formula	space group	system	theory	remark	surface energy [J/m²]
Hf2ZrNi	P4/mmm	(110) surface, 4.5 Å film	LDA	doubtful: it includes the strain energy of another functional's geometry	1.8
CrRh2(0001)	P6_3/mmc	19.1 Å thick film	r2SCAN+rVV10	-	1.9
RuCu2Al3(110)	P4/mmm	12.8 Å thick film	BEEF-vdW	doubtful: it includes the strain energy of another functional's geometry	1.5
Ca2ZnO3	Cmc21	(110) surface, 11.2 Å film	r2SCAN+D3(BJ)	doubtful: the cells may differ in a second way, such as a distortion that only some of them made, so their differences needn't come from the stated change	1.5
MnFe2Co3(110)	P4/mmm	8.0 Å thick film	MACE-MPA-0 (machine-learned potential)	-	2.3
Zr3PdZn2(110)	P4/mmm	9.4 Å thick film	r2SCAN	-	1.7
TlO3Cl	R3m	(11-20) surface, 11.9 Å film	HSEsol	doubtful: it includes the strain energy of another functional's geometry	0.1
BaAuGa(001)	P2_13	6.9 Å thick film	PET-OMAD-S (machine-learned potential)	-	0.7
K2Pb2AsSb	P3m1	(11-20) surface, 8.8 Å film	HISS	doubtful: it includes the strain energy of another functional's geometry	0.4
L12 Fe3Pt(311)	-	4.4 Å thick film	r2SCAN+rVV10	doubtful: it includes the strain energy of another functional's geometry	2.5
Ti7Mn2(001)	C2/m	17.9 Å thick film	LDA	doubtful: it includes the strain energy of another functional's geometry	2.0
PbSnPo2(11-20)	R-3m	6.9 Å thick film	PBEsol	-	0.5
CdHg2S3(010)	Cc	6.2 Å thick film	r2SCAN	-	0.4
La2Sc2Bi2P(100)	I4/mmm	4.8 Å thick film	PBEsol	-	0.8
Ti5NbAl6(001)	Immm	17.8 Å thick film	PBEsol	-	1.8
TaNbW2	P4/mmm	(110) surface, 9.1 Å film	HSEsol+SOC	doubtful: it includes the strain energy of another functional's geometry	3.3
BeZn2Te3(11-20)	P3m1	6.3 Å thick film	MACE-MPA-0 (machine-learned potential)	-	0.2
SrPtAuSn2	P4/nmm	(100) surface, 9.4 Å film	HSE06	doubtful: it includes the strain energy of another functional's geometry	0.8
LaNiAs2(100)	P4/nmm	4.0 Å thick film	BLYP	doubtful: it includes the strain energy of another functional's geometry	0.5
RbK2P	Fm-3m	(110) surface, 16.8 Å film	r2SCAN	-	0.3
BaSr4Ca(110)	P4/mmm	10.0 Å thick film	r2SCAN+SOC	doubtful: it includes the strain energy of another functional's geometry	0.4
TiNb3C2N2(100)	I4/mmm	6.6 Å thick film	PBEsol	-	1.6
Ti2VSi3	Amm2	(010) surface, 3.7 Å film	PET-MAD-S 1.6 (machine-learned potential)	-	2.3
Y6Ga2Al	P-62m	(10-10) surface, 20.2 Å film	LDA	doubtful: it includes the strain energy of another functional's geometry	1.1
Sc4TiIr5(110)	P4/mmm	6.5 Å thick film	PET-OMAD-S (machine-learned potential)	-	2.0
Sr2Au2PAs(11-20)	P-6m2	11.0 Å thick film	optB88-vdW	doubtful: it includes the strain energy of another functional's geometry	0.9
Sr2CN2F2(11-20)	P-3m1	10.0 Å thick film	r2SCAN+D4	-	0.7
MnFe2Ni2(0001)	R-3m	8.0 Å thick film	BEEF-vdW	doubtful: it includes the strain energy of another functional's geometry	2.2
ZrTiNi2Ge2(11-20)	R3m	4.0 Å thick film	r2SCAN+rVV10	-	2.3
BaPtGa2	R-3m	(11-20) surface, 4.3 Å film	PBEsol	-	0.8
Ti5Se4(001)	I4/m	5.1 Å thick film	PBEsol	-	1.4
MgYPt2	Fm-3m	(110) surface, 9.4 Å film	r2SCAN	-	1.1